Calculated properties

r2SCAN ΔSCF on r2SCAN+rVV10 geometries predicts that a surface Hf atom (bonded to 5 O and N, and to O of the adsorbate; 1.2 Å below the adsorbate-free surface's top heavy atom) beside reacted acetic acid (split into C2H3O2 (on Hf) and H (on N)) on monoclinic HfO<sub>2</sub>(001) after amination, with bridge-bonded NH<sub>2</sub> at 3.8 nm⁻² and bridge-bonded OH at 3.8 nm⁻² (θ = 0.95 nm⁻²) (remark: its lab check passed, but had no case like this; the surface is metastable, as it has a lower form; other products may be lower; less sure for a transition metal in a compound) has a hafnium 4f7/2 core-electron binding energy shift (ΔCEBE) from the same level in the substrate of 0.02 eV, an initial-state contribution to the Hf 4f7/2 core-level shift relative to the substrate peak of -0.14 eV and a core-hole screening contribution to the Hf 4f7/2 BE shift relative to the substrate signal of 0.16 eV.
r2SCAN ΔSCF on r2SCAN+rVV10 geometries predicts that a Hf atom (in C8H14HfNO; bonded to O, N and 5 C, and to O of the surface) of the adsorbed product of the step O-Hf(C5H5)(NMe2)2* + MeOH → O-Hf(C5H5)(NMe2)(OMe)* + HNMe2 (earlier: HfCp(NMe2)3 binds at O-H and loses NMe2 as HNMe2) on α-cristobalite SiO<sub>2</sub>(101) with 4.9 Q³ silanols/nm² (θ = 0.61 nm⁻²) (remark: not checked against measurements; the product may have lower forms; less sure for a transition metal in a compound) has a Hf 4f7/2 binding energy shift with respect to Hf coordinated by 3 N and 5 C in gas-phase CpHf(NMe2)3 of 1.10 eV, an initial-state part of the Hf 4f7/2 shift (relative to Hf bonded to 3 N and 5 C in gaseous HfCp(NMe2)3) of 1.37 eV and a final-state (screening) part of the Hf 4f7/2 shift (relative to Hf bonded to 3 N and 5 C in gaseous HfCp(NMe2)3) of -0.27 eV.